Calculations on electrons in Li2Nb4O11 (space group C2/m) with HSE06 + spin-orbit coupling yield a maximum power factor per unit relaxation time (PF/τ) at 300 K of 8.7 ×10¹⁰ W/(m K² s), a maximum power factor per unit relaxation time (PF/τ) at 600 K of 15 ×10¹⁰ W/(m K² s) and a maximum power factor per unit relaxation time (PF/τ) at 900 K of 20 ×10¹⁰ W/(m K² s).
Calculations on hole carriers in Ag$_3$BO$_3$ (space group R$\bar{3}$c, no. 167) with r2SCAN + spin-orbit coupling (remark: The undoped crystal's own electrons and holes change the coefficient by 10 μV/K or more up to 10¹⁸ per cm³ at 900 K, and the second set's often at heavier doping and lower temperature too. Those values hang on the gap, and on giving electrons and holes the same relaxation time. r2SCAN usually makes a gap too narrow. HSE06 gives these bands a gap of 2.20 eV) yield a maximum power factor per unit relaxation time (PF/τ) at 300 K of 15 ×10¹⁰ W/(m K² s), a maximum power factor per unit relaxation time (PF/τ) at 600 K of 18 ×10¹⁰ W/(m K² s) and a maximum power factor per unit relaxation time (PF/τ) at 900 K of 19 ×10¹⁰ W/(m K² s).
With r2SCAN + spin-orbit coupling, we obtain for hole carriers in SmVO$_4$ (space group I4$_1$/amd, no. 141) a maximum power factor per unit relaxation time (PF/τ) at 300 K of 24 ×10¹⁰ W/(m K² s), a maximum power factor per unit relaxation time (PF/τ) at 600 K of 48 ×10¹⁰ W/(m K² s) and a maximum power factor per unit relaxation time (PF/τ) at 900 K of 58 ×10¹⁰ W/(m K² s).
With HSE06 + spin-orbit coupling, we obtain for n-type carriers in LiInP$_2$O$_7$ (space group P2$_1$, no. 4) a maximum power factor per unit relaxation time (PF/τ) at 300 K of 3.0 ×10¹⁰ W/(m K² s), a maximum power factor per unit relaxation time (PF/τ) at 600 K of 8.4 ×10¹⁰ W/(m K² s) and a maximum power factor per unit relaxation time (PF/τ) at 900 K of 15 ×10¹⁰ W/(m K² s).